DFT results

Task: estimate the r²SCAN with HSE06 band edges result for a TaSi2/AlAs(110) Schottky junction (remark: this method failed a lab check: a barrier's change between two contacts on one III–V crystal; this method failed a lab check: a barrier's change between two nitrides or other such compounds on Si or Ge).
Answer: electron barrier 0.90 eV and hole barrier 1.10 eV

Q: What does HSE06 with r²SCAN's spin-orbit shift give for the 2D heterostructure MoSeTe/MoSi2N4?
A: The computed lower sheet's gap is 2.396 eV and the computed upper sheet's gap is 1.592 eV.

Task: estimate the DFT-r2SCAN result for a CaMg2/AlN(0001) Schottky junction.
Answer: interface energy 1.22 J/m²

Q: What does r²SCAN+rVV10 with HSE06 band edges give for the 2D heterostructure PtSSe/HfNI?
A: The electron barrier from the lower sheet into the upper is 0.025 eV.

Task: estimate the r²SCAN+rVV10 result for TiN(001) bonded to ZnAl2O4(001) (remark: this method failed a lab check: a work of adhesion's change between two substrates).
Answer: work of separation 2.37 J/m² and work of adhesion (at most twice the metal's surface energy) 2.37 J/m²

Task: estimate the r²SCAN with HSE06 band edges result for a RhAs/Si(110) Schottky junction (remark: this method failed its lab check).
Answer: electron barrier 0.61 eV and hole barrier 0.51 eV

Task: estimate the r²SCAN+rVV10 result for W(110) bonded to CaWO4(001) (remark: this method failed a lab check: a work of adhesion's change between two substrates).
Answer: work of separation 1.53 J/m², work of adhesion (at most twice the metal's surface energy) 1.53 J/m² and contact angle 128 degrees

Task: estimate the r²SCAN+rVV10 with HSE06 band edges result for Rh(001) on Si3N4(0001) (α-silicon nitride structure).
Answer: electron barrier 3.99 eV

Q: What does r²SCAN+rVV10 give for an Ag(110) (Fm-3m)/MoO3(100) (Pnma) stack (remark: this method failed a lab check: work of separation)?
A: The work of separation is 0.80 J/m².

Task: estimate the r²SCAN+rVV10 result for Cd(0001) bonded to baddeleyite-type ZrO2(−111) (remark: this method failed a lab check: a work of adhesion's change between two substrates).
Answer: work of separation 0.55 J/m², work of adhesion (at most twice the metal's surface energy) 0.55 J/m² and contact angle 78 degrees

Task: estimate the HSE06 + spin-orbit coupling result for InP/In0.75Al0.25As0.75P0.25 on InP(001).
Answer: electron barrier from the first layer into the second -0.011 eV, hole barrier from the first layer into the second -0.257 eV, computed first layer's gap 1.384 eV and computed second layer's gap 1.116 eV

Task: estimate the a dielectric-dependent hybrid + spin-orbit coupling result for SrHfO3/LaScO3 on BaSnO3(001).
Answer: hole barrier from the first layer into the second -0.521 eV, computed first layer's gap 6.383 eV and computed second layer's gap 6.044 eV

Q: What does r²SCAN+rVV10 give for a Fe(110) (Im-3m)/Ti(0001) (P63/mmc) stack?
A: The work of separation is 4.93 J/m² and the shortest distance across is 2.35 Å.

Task: estimate the r²SCAN+rVV10 with HSE06 band edges result for the HfZrO4(001) (P-1) [baddeleyite (001)]/La2O3(01-11) (P-3m1) heterointerface.
Answer: valence offset (film less substrate) -0.51 eV and conduction offset (film less substrate) -0.41 eV

Q: What does r²SCAN with HSE06 band edges give for a Pt/O-terminated diamond(100) Schottky junction (remark: this method failed its lab check)?
A: The electron barrier is 2.02 eV and the hole barrier is 3.28 eV.

Task: estimate the DFT-r2SCAN result for HfOs deposited on amorphous Al2O3 (remark: a learned potential made the glass; this method failed a lab check: effective work function on HfO₂).
Answer: effective work function 3.843 eV